| Compound | Symmetry | Case | Method | d(Ga–N) of the most stretched bond at tensile strain ε = 0% [Å] | d(Ga–N) of the most stretched bond at tensile strain ε = 1% [Å] | d(Ga–N) of the most stretched bond at tensile strain ε = 2.5% [Å] | d(Ga–N) of the most stretched bond at tensile strain ε = 5% [Å] | d(Ga–N) of the most stretched bond at tensile strain ε = 7.5% [Å] | d(Ga–N) of the most stretched bond at tensile strain ε = 10% [Å] |
|---|---|---|---|---|---|---|---|---|---|
| gallium(III) nitride | P63mc | wurtzite, [0001] tension at a fixed hydrostatic pressure of 4 GPa, other stress components relaxed, stress and strain relative to the hydrostatic state | DFT-r2SCAN | 1.942 | 1.951 | 1.968 | 2.000 | 2.037 | 2.085 |